DFT results

crystal  symmetry  functional  remark  magnetic moment [μB/atom]  expt.
Fe10SiGe  C2/m  DFT-LDA  -  1.53  -
CeTeH  P63/mmc  r2SCAN meta-GGA  -  0.33  -
Ni3As2O8  P-1  r2SCAN meta-GGA  -  0.31  -
VZr2Ti  F-43m  PBEsol+SOC  -  0.40  -
Co4Si  I4/m  AM05  -  0.92  -
Pt4Ni3Al  I4/mmm  DFT-LDA  -  0.00  -
awaruite (FeNi3)  -  DFT-LDA  -  1.16  saturation moment per atom 1.22 μB (single crystal, 300 K, atomically ordered, volume magnetization)
spinel V2MgO4  -  r2SCAN+D3(BJ)-ATM  not the ground state  0.57  -
Al3Fe2Mn  P4/mmm  HSE06 hybrid DFT  doubtful: it relaxed to a cell whose proportions differ from the given one's by over 8%  1.35  -
Cu2MnGeSe4  I-42m  vdW-DF2  -  0.54  -
Hg2CeSr  P4/mmm  GGA-PBEsol  -  0.23  -
FePdSrGe2  F222  HSE06 hybrid DFT  doubtful: the cell isn't fully relaxed  0.65  -